Calculated properties

θ-aluminium oxide (C2/m, monoclinic), F–vacancy complex (F_{O}–V_{O}), charge 0, spin 1/2, on the O site with 3 Al at a mean 1.83 Å and the O site with 3 Al at a mean 1.79 Å, about C1 symmetry, nucleus: O with 4 Al at 1.79 to 2.04 Å, 3.06 Å from the atom with the most spin / r2SCAN on HSE06 geometries / quadrupolar coupling constant χ of oxygen-17: -1.23 MHz / atomic spin population (Voronoi partitioning): 0.054 electrons
HfO2 (Pca21), Sr on Hf's site next to Sr on Hf's site, charge 0, spin 1, about C1 symmetry, nucleus: O with 1 O at 1.46 Å, 2 Hf at 2.09 to 2.56 Å and 2 Sr at 2.39 to 2.48 Å, part of the defect, 3.35 Å from the atom with the most spin / r2SCAN on HSE06 geometries (remark: the electron may be partly the host's own) / quadrupolar coupling constant χ of oxygen-17: -19.0 MHz / atomic spin population (Voronoi partitioning): 0.003 electrons
m-zirconium oxide, vanadium-on-Zr substitution, charge 0, spin 1/2, about C1 symmetry, nucleus: O with 1 V at 1.90 Å and 2 Zr at 2.09 to 2.10 Å, 1.9 Å from the atom with the most spin / r2SCAN on HSE06 geometries / quadrupolar coupling constant χ of oxygen-17: -1.99 MHz / atomic spin population (Voronoi partitioning): 0.004 electrons
wurtzite ZnO (P63mc), S on O's site, charge +1, spin 1/2, about C1 symmetry, nucleus: O with 4 Zn at 1.94 to 2.00 Å, 3.27 Å from the atom with the most spin, mean of 2 alike / r2SCAN on HSE06 geometries (remark: this charge is never the stable one; not fully relaxed; probably depends on the cell's size; sensitive to the k-mesh) / quadrupolar coupling constant χ of oxygen-17: 0.17 MHz / atomic spin population (Voronoi partitioning): 0.042 electrons